Hf2Ti4CN5 (space group P3m1) by PBEsol → C33 499.1 GPa, C44 212.5 GPa, ν (Hill average) 0.223, longitudinal sound speed in the polycrystalline material 7.901 km s⁻¹, transverse sound velocity v_t of the polycrystalline aggregate 4.718 km s⁻¹, Debye characteristic temperature from elastic data 718.1 K
Hf2ScN (space group P63/mmc) by PBEsol → C33 240.2 GPa, C44 57.36 GPa, ν (Hill average) 0.248, longitudinal sound speed in the polycrystalline material 4.771 km s⁻¹, transverse sound velocity v_t of the polycrystalline aggregate 2.761 km s⁻¹, Debye characteristic temperature from elastic data 353.3 K